Simulation summary

## Ti-Mo-Cu compound Ti<sub>6</sub>MoCu [I4/mmm], (100)-oriented surface, 10.7 Å film
SOGGA results
density of states within about 0.2 eV of the Fermi energy: 1.241 states/eV per atom

## Zr-Cd compound ZrCd [P4/nmm], (001)-oriented surface, 8.9 Å film
r²SCAN results
density of states within about 0.2 eV of the Fermi energy: 1.403 states/eV per atom

## Nb-Rh compound NbRh [P2<sub>1</sub>/m], (010)-oriented surface, 9.1 Å film
optPBE-vdW results
density of states within about 0.2 eV of the Fermi energy: 1.105 states/eV per atom

## NiV<sub>2</sub>Se<sub>6</sub> (nickel vanadium selenide) [C2/m], isolated sheet, 2 layers
HSE06+D3(BJ) results
density of states within about 0.2 eV of the Fermi energy: 0.172 states/eV per atom

## Mn-Rh-Co compound Mn<sub>4</sub>RhCo<sub>3</sub> [I4/mmm], (100)-oriented surface, 6.1 Å film
HSE results
density of states within about 0.2 eV of the Fermi energy: 0.281 states/eV per atom
spin polarisation near the Fermi level: 5.25 %
max. atomic spin moment m<sub>s</sub>: 4.069 Bohr magnetons

## Zr-Ti-Sn compound ZrTiSn [P-62m]
GGA-PBEsol results
density of states within about 0.2 eV of the Fermi energy: 0.637 states/eV per atom
VRH shear modulus G: 57.06 GPa
Young's modulus E in the Hill approximation: 147.9 GPa
c<sub>11</sub>: 197.9 GPa
c<sub>12</sub>: 82.20 GPa
c<sub>13</sub>: 97.58 GPa

## Nb<sub>2</sub>Se (niobium selenide) [C2/m], (100)-oriented surface, 13.9 Å film
vdW-DF-cx results
density of states within about 0.2 eV of the Fermi energy: 0.522 states/eV per atom

## La-Pd-Ga-Al compound LaPdGaAl<sub>2</sub> [Imm2], (100)-oriented surface, 8.6 Å film
HSE results
density of states within about 0.2 eV of the Fermi energy: 0.545 states/eV per atom

## WSnS2Te2 [Cm], sheet, 3 layers
HSE12s results
density of states within about 0.2 eV of the Fermi energy: 0.298 states/eV per atom

## Y<sub>2</sub>CuTe (yttrium copper telluride), (010)-cut slab, about 11 Å thick (on the ordered crystal's own axes)
WC results
density of states within about 0.2 eV of the Fermi energy: 0.754 states/eV per atom

## NbCrTe<sub>5</sub> (niobium chromium telluride) [P2<sub>1</sub>/m], (001)-oriented surface, 20.1 Å film
r²SCAN results
density of states within about 0.2 eV of the Fermi energy: 0.256 states/eV per atom
spin polarisation near the Fermi level: 41.73 %
max. atomic spin moment m<sub>s</sub>: 3.241 Bohr magnetons

## Hf-Zr-Au-Ag compound HfZrAuAg [P4mm], (110)-oriented surface, 12.2 Å film
HSE results
density of states within about 0.2 eV of the Fermi energy: 0.474 states/eV per atom

## Pt-Au compound Pt<sub>2</sub>Au, (0001)-cut slab, about 14 Å thick ({111} on the underlying cubic axes)
HSE results
density of states within about 0.2 eV of the Fermi energy: 0.707 states/eV per atom

## Pd-Au-Cu-Sn compound Pd<sub>2</sub>Au<sub>3</sub>CuSn<sub>6</sub> [C2/m], (110)-oriented surface, 4.1 Å film
vdW-DF-C09 results
density of states within about 0.2 eV of the Fermi energy: 0.519 states/eV per atom

## Mg2Sc2Ir4B [I4/mmm], (101) surface, 4.7 Å film
HSE12s results
density of states within about 0.2 eV of the Fermi energy: 0.394 states/eV per atom

## Ti<sub>2</sub>CO [I4<sub>1</sub>/amd], (110)-oriented surface, 6.0 Å film
HSE results
density of states within about 0.2 eV of the Fermi energy: 0.371 states/eV per atom

## NbPtSi [Pnma], (010) surface, 5.7 Å film
GGA-PBEsol results
density of states within about 0.2 eV of the Fermi energy: 0.822 states/eV per atom

## Mg-Zr-Zn compound Mg<sub>2</sub>Zr<sub>2</sub>Zn, (001)-cut slab, about 10 Å thick (on the ordered crystal's own axes), with Cd for the outermost Mg
vdW-DF2 results
density of states within about 0.2 eV of the Fermi energy: 0.931 states/eV per atom

## Mo2GaC, (10-10) film, about 8 Å thick, with Sn for the outermost Ga
HSE results
density of states within about 0.2 eV of the Fermi energy: 0.416 states/eV per atom

## Ti-Pd-Cu-In compound TiPdCuIn [F-43m], (110)-oriented surface, 11.1 Å film
DFT-LDA results
density of states within about 0.2 eV of the Fermi energy: 0.812 states/eV per atom

## Mn-Fe-Co compound Mn<sub>2</sub>Fe<sub>3</sub>Co<sub>2</sub>, (110)-cut slab, about 11 Å thick (on the ordered crystal's own axes), with Pd for the outermost Co
r²SCAN results
density of states within about 0.2 eV of the Fermi energy: 0.524 states/eV per atom
spin polarisation near the Fermi level: -43.23 %
max. atomic spin moment m<sub>s</sub>: 3.877 Bohr magnetons

## Y-Ru-Al-Sn compound Y<sub>3</sub>RuAl<sub>3</sub>Sn<sub>2</sub> [P-62m]
vdW-DF2 results
density of states within about 0.2 eV of the Fermi energy: 0.387 states/eV per atom

## molybdenum disilicide, (001)-cut slab, about 8 Å thick, with Ge for the outermost Si
GGA-PBEsol results
density of states within about 0.2 eV of the Fermi energy: 0.578 states/eV per atom

## SrCuZnGe2 [P4/nmm], (100) surface, 4.3 Å film
DFT-LDA results
remark: doubtful
density of states within about 0.2 eV of the Fermi energy: 0.442 states/eV per atom

## Mg-Ir-Cu compound Mg<sub>4</sub>IrCu<sub>2</sub>, (0001)-cut slab, about 14 Å thick (on the ordered crystal's own axes), with Al for the outermost Mg
GGA-PBEsol results
density of states within about 0.2 eV of the Fermi energy: 0.462 states/eV per atom

## La-Pt-Zn compound La<sub>6</sub>PtZn<sub>5</sub> [Cmmm], (100)-oriented surface, 7.8 Å film
GGA-PBEsol results
density of states within about 0.2 eV of the Fermi energy: 0.928 states/eV per atom

## Ca-Mg-Ni compound Ca<sub>2</sub>MgNi<sub>2</sub> [Immm], (100)-oriented surface, 10.3 Å film
OFR2 results
remark: doubtful
density of states within about 0.2 eV of the Fermi energy: 0.505 states/eV per atom

## iron platinum [C2/m], (100)-oriented surface, 17.3 Å film
vdW-DF2 results
density of states within about 0.2 eV of the Fermi energy: 0.766 states/eV per atom
spin polarisation near the Fermi level: -57.86 %
max. atomic spin moment m<sub>s</sub>: 3.006 Bohr magnetons

## Pt2AuTe3 (0001) surface [P-3m1], 15.3 Å film
optB88-vdW results
density of states within about 0.2 eV of the Fermi energy: 0.324 states/eV per atom

## Ti-V-Ga compound Ti<sub>4</sub>VGa<sub>5</sub> [P4/mmm], (101)-oriented surface, 8.1 Å film
r²SCAN results
remark: doubtful
density of states within about 0.2 eV of the Fermi energy: 0.497 states/eV per atom
spin polarisation near the Fermi level: 36.99 %
max. atomic spin moment m<sub>s</sub>: 1.565 Bohr magnetons

## Ir3Co4Pt [P4mm], (110) surface, 3.7 Å film
GGA-PBEsol results
remark: doubtful
density of states within about 0.2 eV of the Fermi energy: 1.598 states/eV per atom

## Co3CuAl2 [P3m1]
r²SCAN results
density of states within about 0.2 eV of the Fermi energy: 0.470 states/eV per atom
spin polarisation near the Fermi level: -29.37 %
max. atomic spin moment m<sub>s</sub>: 1.755 Bohr magnetons